DFT (r2SCAN) predicts that rhombohedral V3Mo4 (R-3) has a density of states N(E) averaged over approximately E_F ± 0.4 eV of 0.721 states/eV per atom.

DFT (PBEsol) gives a substitutional carbon impurity at the nitrogen site (next to 1 Mo and 5 Nb) in orthorhombic Nb3MoN4 (Amm2) (25% C-doped) a density of states N(E) averaged over approximately E_F ± 0.4 eV of 0.173 states/eV per atom.

DFT (PBEsol) gives rhombohedral Sc4PtAu2Zn (R-3m) a density of states N(E) averaged over approximately E_F ± 0.4 eV of 0.732 states/eV per atom.

hybrid DFT (HSE06) predicts that a substitutional vanadium impurity at the tungsten site in monoclinic Nb4W2C5 (C2) (16.7% V-doped) has a density of states N(E) averaged over approximately E_F ± 0.4 eV of 0.316 states/eV per atom.

SCAN+rVV10 predicts that a neutral vacant aluminum site in trigonal HfPtAl (P31m) (periodic cell with 27 atoms) has a density of states N(E) averaged over approximately E_F ± 0.4 eV of 0.456 states/eV per atom.

DFT (r2SCAN) gives tetragonal Ba2Ag3Al4Sn (P-4m2) a density of states N(E) averaged over approximately E_F ± 0.4 eV of 0.509 states/eV per atom.

TM predicts that rhombohedral SrIrNiZn (R3m) has a density of states N(E) averaged over approximately E_F ± 0.4 eV of 0.675 states/eV per atom.

HISS predicts that a substitutional nickel impurity at the rhodium site (site 1 of 3) in orthorhombic Sr2LaRh4Sb3 (C222) (1 out of 12) has a density of states N(E) averaged over approximately E_F ± 0.4 eV of 0.400 states/eV per atom.

DFT (r2SCAN) gives a neutral Ti-on-Ta antisite in Ti6Ta2Mo (P-3) (27-atom cell) a density of states N(E) averaged over approximately E_F ± 0.4 eV of 1.038 states/eV per atom.

DFT-LDA gives triclinic Y6As2PS3 (P-1) a density of states N(E) averaged over approximately E_F ± 0.4 eV of 0.311 states/eV per atom.

BEEF-vdW gives a neutral Pt vacancy (site 1 of 2) in NbPt3 (I4/mmm) (36-atom cell) a density of states N(E) averaged over approximately E_F ± 0.4 eV of 0.570 states/eV per atom.

DFT (r2SCAN) gives a substitutional cobalt impurity at the palladium site in tetragonal PdNi4AlP (P4/mmm) (1 out of 4) (remark: doubtful: the average over energy may be far from the value at the Fermi level itself, and can even change the other way) a density of states N(E) averaged over approximately E_F ± 0.4 eV of 0.417 states/eV per atom.

r²SCAN+SOC gives Ta (Im-3m) a density of states N(E) averaged over approximately E_F ± 0.4 eV of 1.322 states/eV per atom.

SOGGA predicts that a substitutional zinc impurity at the nickel site in CuAu-type NiPt (1 out of 16) has a density of states N(E) averaged over approximately E_F ± 0.4 eV of 1.469 states/eV per atom, a spin polarisation in the vicinity of the Fermi level of -34.81 %, a total magnetic moment per cell of 15.55 μ_B and a largest local magnetic moment (spin contribution) of 0.751 μ_B.

AM05 predicts that a substitutional aluminum impurity at the arsenic site (site 1 of 3) in tetragonal Sr2AuCu3As4 (P-4m2) (1 out of 16) has a density of states N(E) averaged over approximately E_F ± 0.4 eV of 0.327 states/eV per atom.

r²SCAN+D3(BJ) predicts that GaAl3N2As2 (Pm) has a density of states N(E) averaged over approximately E_F ± 0.4 eV of 0.029 states/eV per atom.

DFT (r2SCAN) gives neutral aluminum on the copper site (site 1 of 2) in monoclinic CaCu6Al6 (C2/m) (periodic cell with 26 atoms) a density of states N(E) averaged over approximately E_F ± 0.4 eV of 0.242 states/eV per atom.

hybrid DFT (HSE06) gives Ca3Mg3In2 (P-62m) a density of states N(E) averaged over approximately E_F ± 0.4 eV of 0.467 states/eV per atom.

mBEEF predicts that tetragonal Fe6AlSi (P4/mmm) has a density of states N(E) averaged over approximately E_F ± 0.4 eV of 0.477 states/eV per atom, a spin polarisation in the vicinity of the Fermi level of -24.54 % and a largest local magnetic moment (spin contribution) of 2.508 μ_B.

hybrid DFT (HSE06) gives a neutral gold self-interstitial in triclinic Au5Ag4Zn4 (P-1) (periodic cell with 26 atoms) (remark: doubtful: the cell, or its vacuum, may be too small for this result) a density of states N(E) averaged over approximately E_F ± 0.4 eV of 0.217 states/eV per atom.

DFT (r2SCAN) gives a substitutional gold impurity at the platinum site (site 2 of 4) in orthorhombic MnFe3Pt4Ni8 (Pmm2) (12.5% Au-doped) a density of states N(E) averaged over approximately E_F ± 0.4 eV of 0.568 states/eV per atom, a spin polarisation in the vicinity of the Fermi level of -51.80 %, a total magnetic moment per cell of 41.65 μ_B and a largest local magnetic moment (spin contribution) of 3.788 μ_B.

DFT (PBEsol) predicts that La3Bi2Te (P-3m1) has a density of states N(E) averaged over approximately E_F ± 0.4 eV of 0.414 states/eV per atom.

r²SCAN+SOC gives tetragonal Pd12Zn3Bi (P4/mmm) a density of states N(E) averaged over approximately E_F ± 0.4 eV of 0.731 states/eV per atom.

optPBE-vdW gives a neutral vacant magnesium site in monoclinic Mg2La3In4 (C2/m) (periodic cell with 36 atoms) a density of states N(E) averaged over approximately E_F ± 0.4 eV of 0.717 states/eV per atom.

HSE06+D3(BJ) predicts that a substitutional sulfur impurity at the selenium site (site 5 of 5) in trigonal SnPt4Se10 (P-3m1) (2.5% S-doped) (remark: doubtful: differences from other cells or methods may come from unequal k-meshes, smearings or other settings) has a density of states N(E) averaged over approximately E_F ± 0.4 eV of 0.125 states/eV per atom.

DFT-LDA predicts that cubic ScRhNi4 (F-43m) has a density of states N(E) averaged over approximately E_F ± 0.4 eV of 1.661 states/eV per atom, a spin polarisation in the vicinity of the Fermi level of -7.50 % and a largest local magnetic moment (spin contribution) of 0.122 μ_B.

DFT-LDA gives a substitutional gallium impurity at the indium site in orthorhombic Mg8Ag2In (Imm2) (1 out of 4) a density of states N(E) averaged over approximately E_F ± 0.4 eV of 0.307 states/eV per atom.

DFT (PBEsol) gives a neutral vacant iron site (13-fold site) in Th2Zn17-type Y2Fe17 (periodic cell with 38 atoms) a density of states N(E) averaged over approximately E_F ± 0.4 eV of 1.236 states/eV per atom, a spin polarisation in the vicinity of the Fermi level of 1.60 %, a total magnetic moment per cell of 59.5 μ_B and a largest local magnetic moment (spin contribution) of 2.842 μ_B.

DFT (r2SCAN) predicts that a neutral vacant germanium site (6-fold site) in tetragonal SrNiGe3 (I4mm) (periodic cell with 25 atoms) has a density of states N(E) averaged over approximately E_F ± 0.4 eV of 0.373 states/eV per atom.

DFT-LDA gives neutral gallium on the lanthanum site (6-fold site) in tetragonal La5Ga2Sn (I4/mcm) (periodic cell with 32 atoms) a density of states N(E) averaged over approximately E_F ± 0.4 eV of 0.978 states/eV per atom.

DFT (PBEsol) gives the neutral carbon interstitial in tetragonal Ca8As5Se (I-4) (periodic cell with 28 atoms) a density of states N(E) averaged over approximately E_F ± 0.4 eV of 0.221 states/eV per atom.

DFT (r2SCAN) predicts that a neutral vacant gallium site (site 2 of 3) in orthorhombic Sr2Ga3 (Cmcm) (periodic cell with 50 atoms) has a density of states N(E) averaged over approximately E_F ± 0.4 eV of 0.528 states/eV per atom.